DFT results

* bare Si(100) slab with p(2×2) dimer buckling, N atom (in C6H18N3Ti; bonded to 2 C and Ti; one of 2 alike) of the adsorbed product of the step Ti(NMe2)4 → Ti(NMe2)3* + NMe2*, coverage 0.85 × 10¹⁴ cm⁻²: HSE06 ΔSCF on r2SCAN+rVV10 geometries (remark: its lab check passed, but had no case like this; the product may have lower forms) N 1s BE (vs. E_vac of the adsorbate-free surface, one-point calibration to experiment) 403.49 eV
* originally adsorbate-free (001) facet of anatase TiO2 after an uptake of 3.1 HF per nm², 1.28 nm² supercell: rev-vdW-DF2//r2SCAN+rVV10 (remark: a rebuilt layer, which a real surface needn't reach; the starting surface has a lower form) surface-modification-induced change in vacuum level relative to the electrostatic potential at the slab center 0.58 eV
* the reaction SiH2* → SiH* + H* on Si/Ti-terminated Ti5Si3(0001): rev-vdW-DF2 (remark: this method missed its lab check; the program warned about an electronic state; the barrier may be too low, as DFT didn't follow the whole path) activation energy from the adsorbed reactant 0.38 eV
* five-coordinate site of GaF3(01-12), reaction Ga* + 3 F* + 2 Htfac(g) → Ga vacancy + GaF(tfac)2(g) + 2 HF(g) (tfac = trifluoroacetylacetonate) at a top Ga atom (originally bonded to 5 F), 2.01 nm² supercell: ωB97M-V//r2SCAN+rVV10 (remark: r2SCAN+rVV10 missed its lab check on which materials etch) net reaction energy per atom removed 3.40 eV